First-principles data

CaOsFeP2 (space group I-4m2, #119)
functional: PBEsol
heat of formation: -0.79 eV atom⁻¹

RbYIn2Cl6 (space group R3)
functional: HSE06
heat of formation: -1.77 eV atom⁻¹